crystal & symmetry & system & functional & remark & highest Γ-point phonon frequency [1/cm] & experimental value \\
\hline
L10 PtV & - & +2% uniaxial strain along [001], other dimensions held & r2SCAN & without LO-TO splitting & 211 & - \\
monoclinic GaSbSeTe2 & C2/m & on the lattice of ScSbSeTe2 & rVV10 & without LO-TO splitting & 172 & - \\
tetragonal IrO2 & P42/mnm & - & MACE-MPA-0 (machine-learned potential) & without LO-TO splitting & 661 & highest zone-centre phonon = 752 cm⁻¹ (rutile, A1g, highest of Raman-active modes only, Raman scattering) \\
orthorhombic Al2RuY & Cmcm & - & HSE06 & without LO-TO splitting & 336 & - \\
tetragonal CuTiW & I4mm & - & PBEsol & without LO-TO splitting & 259 & - \\
trigonal Ba3O9PbSn2 & P-3m1 & - & SevenNet-0 (machine-learned potential) & without LO-TO splitting & 670 & - \\
Sc2NiAl & P4/mmm & - & r2SCAN & without LO-TO splitting & 287 & - \\
tetragonal ordered Zn0.25Cd0.75ZrBi & I4mm & - & PET-OMat-S (machine-learned potential) & without LO-TO splitting & 197 & - \\
rocksalt CCr & - & +0.8% biaxial strain in the (110) plane & r2SCAN & without LO-TO splitting & 441 & - \\
orthorhombic Al2CuMgPt2Zr3 & Amm2 & - & PET-OMat-S (machine-learned potential) & without LO-TO splitting & 295 & - \\
WMoAl10 & P312 & - & PBEsol & without LO-TO splitting & 410 & - \\
monoclinic Al4N2PSb & Pm & - & PBEsol & without LO-TO splitting & 675 & - \\